Computed values

Task: estimate the mTASK result for Na2AgAsS4 in Pmn2_1, no. 31 (remark: doubtful).
Answer: extinction coefficient at 589 nm 0.000

Task: estimate the HSE06 result for TaMo5(10-10) in P-3m1, no. 164 (15.5 Å film) (remark: doubtful: it includes the strain energy of another functional's geometry).
Answer: surface energy 3.39 J/m2

Q: What does r2SCAN give for Al2Se2Te in I4_1md, no. 109?
A: The energy of formation is -0.88 eV/atom.

Task: estimate the HSE06 result for Cs2Y2S3Te(11-20) in P3m1, no. 156 (6.2 Å film).
Answer: theoretical band gap 2.39 eV